DFT results

HfZr$_2$TaS$_8$ in C2/m; rVV10; N(E) within ~0.4 eV of E$_F$: 0.312 states/eV per atom